First-principles data

Task: estimate the HSE06 result for a (001) film of PtCu<sub>4</sub> (about 7 Å thick, with Ag for the outermost Cu).
Answer: N(E) within ~0.2 eV of E<sub>F</sub> 0.265 states/eV per atom

Q: What does r²SCAN+SOC give for rhombohedral Ru<sub>6</sub>Pt (R-3m)?
A: The N(E) within ~0.2 eV of E<sub>F</sub> is 1.073 states/eV per atom.